Computed values

| formula | space group | system | method | surface energy [J/m²] |
|---|---|---|---|---|
| Mn2Sn3O8 | C2/m | (100) surface, ending in Mn over 2 O | r2SCAN+U | 0.53 |
| TiSn3O8 | Immm | (001) surface, ending in 2 O over TiSn3O4 | r2SCAN | 1.07 |
| orthorhombic ErZn<sub>2</sub> (101) | No. 74 | outermost layer 2 Zn, subsurface Er | r2SCAN | 1.59 |
| orthorhombic N<sub>2</sub>WY (001) | No. 62 | outermost layer N, subsurface W | r2SCAN | 2.13 |